* CsScO2 in Pna21: r2SCAN+rVV10 ΔHf -3.0 eV/atom
* Li2ZrSi2 in I4/mmm, no. 139: DFT (PBE) atomic volume 16 Å3/atom